{"formula": "gas-phase ion-pair formation e⁻ + SnH3(tBu) → SnH3⁻ + tBu⁺ + e⁻", "xc": "r2SCAN-D4//ωB97X-D3(BJ)", "remark": "not checked against measurements", "thermochemical threshold at 0 K [eV]": 7.10}
{"formula": "the reaction SiHOC(CH3)(CHC(CH3)(O))* → acac* + SiH* on Rh(111)", "case": "acac: acetylacetonate", "xc": "optB88-vdW//rev-vdW-DF2", "remark": "not checked against measurements", "reaction energy E_rxn, non-interacting separate adsorbates [eV]": 0.36}
{"formula": "CoSi2", "sg": "Fm-3m", "case": "Nb_Si", "xc": "RPBE + defect scattering theory", "remark": "not checked against measurements", "dilute-limit defect resistivity per at.% [μΩ cm per at.%]": 12.1}
{"formula": "amorphous InGaZnO4 with 6.9 OH per nm²", "case": "etch step *Ga + *OH + HF(g) + NH3(g) → *Ga-F + H2O(g) + NH3(g) (HF turning OH into H2O, with NH3 as the proton's relay, with its F going to Ga), 1.16 nm² cell", "xc": "RPBE//r2SCAN+rVV10", "remark": "not checked against measurements; a higher saddle may lie on the way; one patch of a glass that a learned potential made; the saddle covers only a later part of the step; the surface is metastable, as it has a lower form", "activation energy from the initial state [eV]": 0.35, "relative energy of the transition state, with the separated reactants as zero [eV]": -0.55, "Ea,overall (largest rise from any state to a later one, incl. desorption) [eV]": 0.37}
{"formula": "Er-doped polar orthorhombic Hf0.5Zr0.5O2 (Pca2₁) with Er on 6.25% of cation sites and charge-compensating vacancies on 1.56% of O sites", "case": "(001) film, equibiaxial strain -2%, one SQS realization, cell contents Hf15Zr15Er2O63", "xc": "GGA-PBEsol", "remark": "not checked against measurements; 4f levels left out", "calculated band gap Eg (counting any defect levels) [eV]": 3.38}
{"formula": "C at the Cu/β-Si3N4 coincidence phase boundary, (111) plane of Cu against (0001) plane of β-Si3N4", "case": "solute at its lowest-energy site, one per 0.50 nm², with Si3N4 strained -0.3% and -0.3% to fit a 9:1 surface-cell match at 0° rotation", "xc": "r²SCAN", "remark": "an idealized interface, with no sites tried inside the Si3N4", "shortest C–Si interatomic distance involving the solute [angstrom]": 1.89, "shortest C–Cu interatomic distance involving the solute [angstrom]": 1.95, "Bader charge of solute C [e]": -1.48, "Hirshfeld-partitioned magnetic moment of solute C [μB]": 0.00, "atomic volume of the C solute (Voronoi) [Å^3]": 9.1}
{"formula": "the gas-phase reaction WCl4 + H2 → WHCl3 + HCl", "xc": "ωB97M(2)//PBE0-D3(BJ)", "remark": "not checked against measurements", "heat of reaction at 298 K (ΔH, negative if exothermic) [kJ/mol]": 94.1}
{"formula": "dangling bond on twofold Si-coordinated N with H added near the Si3N4/Si(001) interface", "case": "in the amorphous Si3N4, 3.4 Å away from interface 1", "xc": "HISS", "remark": "one site in one model; a lower structure may be missing; not checked against measurements", "Eb(H) at constant q = 0 (vs. free H atom, Eb > 0 means bound) [eV]": 4.57, "E_bind (isolated H atom reference, EF = E_VBM(Si), > 0 if bound) [eV]": 4.53, "H binding energy with respect to the isolated atom, Fermi energy at the centre of the Si band gap (positive if binding is favourable) [eV]": 3.83, "H detachment energy to a free atom (electron chemical potential at the Si conduction band bottom, positive if bound) [eV]": 3.12}
{"formula": "H-covered 2×2 GaN(0001) with adsorbed N adatoms", "case": "reaction InCH3(g) → InCH3* (adsorption of a growth species), 1.05 nm² supercell", "xc": "ωB97M-V//r2SCAN+rVV10", "remark": "not checked against measurements; a bond of the slab itself opens", "Ead (< 0 for a bound adsorbate) [eV]": -1.97}
{"formula": "subsurface Si interstitial at the Al-terminated Al3Ta(110) surface", "case": "areal silicon concentration 1.4 nm⁻², lowest-energy configuration with the atom 2.15–5 Å below the surface", "xc": "rev-vdW-DF2", "remark": "this method missed its lab check on pure metals; metastable, as a structure with a displaced host atom lies over 1 eV lower; reference state: metastable, as a structure with a displaced host atom lies lower", "energy referenced to silicon adsorbed on the surface [eV]": 2.62}
{"formula": "the reaction H2* → 2 H* on W(110)", "xc": "rev-vdW-DF2", "remark": "this method missed its lab check", "activation energy from the adsorbed reactant [eV]": 0.04, "ETS relative to the gas-phase reactant [eV]": -0.39}
{"formula": "gas-phase electron-impact dissociative ionization e + CCl2I → CCl2⁺ + I + 2e", "xc": "r2SCAN-D4//ωB97X-D3(BJ)", "remark": "not checked against measurements", "thermochemical threshold at 0 K [eV]": 10.72}
{"formula": "gaseous AlOI", "case": "name: iodooxoaluminium", "xc": "ωB97X-D3(BJ)", "harmonic vibrational wavenumber (mode 1 of 4, in increasing order) [cm^-1]": 166, "harmonic vibrational wavenumber (mode 2 of 4, in increasing order) [cm^-1]": 168, "harmonic vibrational wavenumber (mode 3 of 4, in increasing order) [cm^-1]": 338, "harmonic vibrational wavenumber (mode 4 of 4, in increasing order) [cm^-1]": 1137}
{"formula": "gas-phase dissociative electron attachment e⁻ + Hdmpd → CH3C(CH)CH3 + CH3CCH2⁻", "case": "parent molecule: 2,4-dimethyl-1,3-pentadiene", "xc": "CCSD(T)//ωB97X-D3(BJ)", "remark": "not checked against measurements", "thermochemical threshold at 0 K [eV]": 4.07}
{"formula": "a single Cr adatom on Co(0001)", "xc": "RPBE", "remark": "functionals disagree on its spin", "closest Co separation at the energetically most favourable adsorption site [angstrom]": 2.46, "zad − z_top(clean) at the lowest-energy site [angstrom]": 1.97, "Bader charge at the most stable site [e]": 0.50, "magnitude of the Hirshfeld atomic spin population N↑ − N↓ of the adatom at the minimum-energy site [μB]": 4.19}
{"formula": "diamond-cubic Ge", "sg": "Fd-3m", "case": "N_Ge-V_Ge pair, net spin moment: 1 μB for charge -2, 0 μB for charge -3", "xc": "HSE", "remark": "depends on the cell's size; such values missed their lab check", "emission FWHM at 0 K for hole capture in charge state -3 [eV]": 0.04}
{"formula": "Ru(0001) bearing 8.9 terrace F per nm²", "case": "etch step *RuF3 + *F → RuF4(g) (the Ru is an adatom, and takes F from the terrace), 1.01 nm² supercell", "xc": "r2SCAN+rVV10", "remark": "the open-shell product is less sure", "zero-point correction to the reaction energy to the separated products [eV]": -0.02}
{"formula": "atomic Cl adsorbed on Al-terminated θ-CuAl2(001)", "xc": "detailed balance with unit sticking on optB88-vdW//rev-vdW-DF2", "remark": "the same calculation in rev-vdW-DF2 missed its lab check on binding energies", "base-10 logarithm of the desorption rate constant in s⁻¹ at 200 °C": -27.7, "base-10 logarithm of the desorption rate constant in s⁻¹ at 300 °C": -20.4, "base-10 logarithm of the desorption rate constant in s⁻¹ at 400 °C": -15.4}
{"formula": "uncovered (111) face of iridium", "case": "surface Ir atom (bonded to 9 Ir, and to Cl of the adsorbate; level with the adsorbate-free surface's top heavy atom; one of 3 alike) beside the adsorbed product of the step AlCl3 → AlCl2* + Cl*, areal coverage of 0.98 per square nanometer", "xc": "r2SCAN+rVV10", "remark": "the product may have lower forms", "smallest bond length d(Ir–Ir) [angstrom]": 2.63, "maximum bond distance r_max(Ir–Ir) [angstrom]": 2.81, "length of the Ir-Cl bond to the adsorbed species [angstrom]": 2.50}
{"formula": "α-AlF3(01-12) at its fivefold site", "case": "reaction Al* + 3 F* + 2 NH3(g) → Al vacancy + AlF(NH2)2(g) + 2 HF(g) at a top Al atom (originally bonded to 5 F), 1.92 nm² cell", "xc": "RPBE//r2SCAN+rVV10", "remark": "r2SCAN+rVV10 missed its lab check on which materials etch", "net reaction energy per atom removed [eV]": 5.10}
{"formula": "gaseous RhF(NH2)", "case": "name: amidofluororhodium", "xc": "ωB97M-V//ωB97X-D3(BJ)", "remark": "not checked against measurements; a ground state's spin is unsure; spin-contaminated", "vertical ionisation energy (VIE) [eV]": 9.30}
{"formula": "the gas-phase reaction SeH(SMe) → Se + MeSH", "xc": "PBE0-D3(BJ)", "remark": "not checked against measurements", "heat of reaction at 298 K (ΔH, negative if exothermic) [kJ/mol]": 194.9, "entropy of reaction at 298 K and 1 bar [J/(mol K)]": 116}
{"formula": "electron-induced heterolytic cleavage GeHBr2 → GeBr2⁺ + H⁻ in the gas phase", "xc": "B2GP-PLYP-D3(BJ)//ωB97X-D3(BJ)", "remark": "not checked against measurements", "thermochemical threshold at 0 K [eV]": 10.36}
{"formula": "AlN(0001), with three F for every four top Al atoms", "case": "surface Al atom (bonded to F and 3 N; 1.7 Å below the adsorbate-free surface's top heavy atom; one of 3 alike) beside reacted AlCl3 (split into AlCl2 (on Al and F) and Cl (on Al)), coverage 1.00 per nm²", "xc": "r2SCAN+rVV10", "remark": "the slab has an unscreened polarization field; other products may be lower", "bonded Al–F distance [angstrom]": 1.65, "shortest Al–N bond length [angstrom]": 1.90, "largest bond length d(Al–N) [angstrom]": 1.93}
{"formula": "Ru/Mo(211) (single adatom)", "xc": "transition-state theory on PBEsol with r2SCAN+rVV10's prefactor", "remark": "the same calculation in r2SCAN+rVV10 missed its lab check on barriers", "adatom hop rate per path along the second-easiest diffusion direction at 25 °C [s⁻¹]": 8.5e-21, "adatom hop rate per path along the second-easiest diffusion direction at 100 °C [s⁻¹]": 2.6e-14, "adatom hop rate per path along the second-easiest diffusion direction at 250 °C [s⁻¹]": 6.7e-07, "adatom hop rate per path along the second-easiest diffusion direction at 400 °C [s⁻¹]": 0.0084}
{"formula": "amorphous In-Ga oxide (In:Ga = 1:1)", "case": "Ga atom (bonded to 4 O at 1.82 to 1.84 Å), defect-free, quenched sample 4", "xc": "r2SCAN with semicore states", "remark": "such values missed their lab check; a learned potential made the glass; the sign means little, as η is near 1", "C_Q(⁷¹Ga) [MHz]": 5.6}
{"formula": "gaseous RhCl2", "case": "name: rhodium dichloride", "xc": "binary-encounter-Bethe (BEB) theory on Hartree-Fock orbitals with an ωB97M-V threshold", "remark": "not checked against measurements; Hartree-Fock's electronic state may differ from DFT's", "⟨σ_ion v⟩ for Maxwellian electrons at kT_e = 2 eV [m³/s]": 2.1e-16, "⟨σ_ion v⟩ for Maxwellian electrons at kT_e = 3 eV [m³/s]": 1.9e-15, "⟨σ_ion v⟩ for Maxwellian electrons at kT_e = 5 eV [m³/s]": 1.4e-14, "⟨σ_ion v⟩ for Maxwellian electrons at kT_e = 10 eV [m³/s]": 7.4e-14}
{"formula": "monoclinic HfO2", "case": "In_Hf-V_O pair, at the O site with 3 Hf neighbors (average distance 2.08 Å), spin moment 1 μB in the +2 charge state and 0 μB in the +1 charge state", "xc": "DD-r2SCAN", "remark": "such values missed their lab check", "vertical emission energy for radiative capture of an electron by the defect in charge state +2 [eV]": 4.43}
{"formula": "quartz (SiO2)", "sg": "P3221", "case": "As_Si-F_O pair, charge 0, atom: O with 1 Si at 1.63 Å and 1 As at 1.79 Å, 1.7 Å from the defect", "xc": "r2SCAN ΔSCF", "remark": "such values missed their lab check", "ΔEB(O 1s) relative to the perfect crystal [eV]": -0.77, "O 1s initial-state CLS vs. defect-free bulk [eV]": -0.07, "core-hole screening component of the oxygen 1s XPS chemical shift vs. the defect-free crystal [eV]": -0.70}
{"formula": "SiH3Cl* → SiH2Cl* + H* on Si-terminated C54-TiSi2(111) with 10.3 Cl/nm² preadsorbed", "case": "supercell area of 1.36 nm²", "xc": "optB88-vdW//rev-vdW-DF2", "remark": "not checked against measurements; the surface itself rearranges; the layer rearranges into a lower form than its reference; an adsorbed state may be short-lived; the layer has a lower arrangement that the search missed; may include a further rebuilding of the surface", "reaction energy E_rxn, non-interacting separate adsorbates [eV]": -0.13}
{"formula": "an isolated pair of neutral Tc and Cd atoms", "case": "lowest electronic state found, spin-unrestricted", "xc": "scalar-relativistic r2SCAN", "Nα − Nβ at R = 1.4 Å": 1, "Nα − Nβ at R = 1.5 Å": 1, "Nα − Nβ at R = 1.6 Å": 3, "Nα − Nβ at R = 1.8 Å": 3, "Nα − Nβ at R = 2 Å": 3, "Nα − Nβ at R = 2.2 Å": 5}
{"formula": "gas-phase reaction HfCpCl3 + Si(NH2)3 → HfCpCl2 + SiCl(NH2)3", "case": "second reactant: a molecular model of a K centre, which is a threefold Si with an unpaired electron; surface modeled: silicon nitride", "xc": "transition-state theory with Eckart tunneling on ωB97M-V//ωB97X-D3(BJ)", "remark": "not checked against measurements; another of the model's groups binds in the highest saddle, which may lie too low; a far lower saddle may exist; overstated, as the saddle lies below the reactants; strong spin-orbit coupling is left out", "log₁₀ of the second-order rate constant (cm³ molecule⁻¹ s⁻¹) in the infinite-pressure limit at 100 °C": -15.4, "log₁₀ of the second-order rate constant (cm³ molecule⁻¹ s⁻¹) in the infinite-pressure limit at 200 °C": -15.7, "log₁₀ of the second-order rate constant (cm³ molecule⁻¹ s⁻¹) in the infinite-pressure limit at 300 °C": -16.0, "log₁₀ of the second-order rate constant (cm³ molecule⁻¹ s⁻¹) in the infinite-pressure limit at 400 °C": -16.1}